Simulation summary

| Crystal | Space group | System | Functional | Remark | Energy of the lowest plasmon for the best-conducting or the mean polarisation [eV] |
|---|---|---|---|---|---|
| Cs₂Rb₄O | I4₁/acd | wavelength: 633, thickness: 10 | PBEsol, for the best-conducting or the mean polarisation | - | 2.53 |
| Li11MgSi4 | P-43m | - | r²SCAN, for the best-conducting or the mean polarisation | - | 1.92 |
| K₈Na₆Cu₃₀Au₁₅ | P4/mmm | wavelength: 633, thickness: 10 | r²SCAN, for the best-conducting or the mean polarisation | - | 1.60 |
| SrLa3Te4 | Pm-3m | wavelength: 555, thickness: 200 | PBEsol, for the best-conducting or the mean polarisation | above a zero of ε1 at 1.50 eV that is too damped to count | 10.04 |
| Cu₁₁Zn₃GeS₁₅ | Cm | - | r²SCAN, for the best-conducting or the mean polarisation | - | 2.05 |
| KCu2Se2 | I4/mmm | - | r²SCAN+rVV10, for the best-conducting or the mean polarisation | - | 1.55 |
| Sc₂OS | P6₃/mmc | - | r²SCAN+rVV10, for the best-conducting or the mean polarisation | above a zero of ε1 at 0.17 eV that is too damped to count | 3.06 |
| Li₃N₂ | Immm | - | r²SCAN, for the best-conducting or the mean polarisation | - | 3.09 |
| Li₅MgHf₁₈N₂₄ | Cmmm | - | r²SCAN, for the best-conducting or the mean polarisation | - | 2.09 |
| SrCaNi₂H₆ | Fm-3m | - | r²SCAN, for the best-conducting or the mean polarisation | - | 1.89 |
| LiMg₂Ga₄ | I4/mmm | - | r²SCAN, for the best-conducting or the mean polarisation | - | 13.24 |
| KBa₃O₂ | Pmmn | - | r²SCAN, for the best-conducting or the mean polarisation | - | 2.52 |
| SrCuPF | P4/nmm | - | r²SCAN+rVV10, for the best-conducting or the mean polarisation | - | 1.75 |
| TlIn | I41md | - | r²SCAN, for the best-conducting or the mean polarisation | - | 10.44 |
| C14H3F4 | P-6 | - | r²SCAN, for the best-conducting or the mean polarisation | - | 1.81 |
| Sr2Te5Br2 | Cmcm | - | r²SCAN, for the best-conducting or the mean polarisation | - | 3.92 |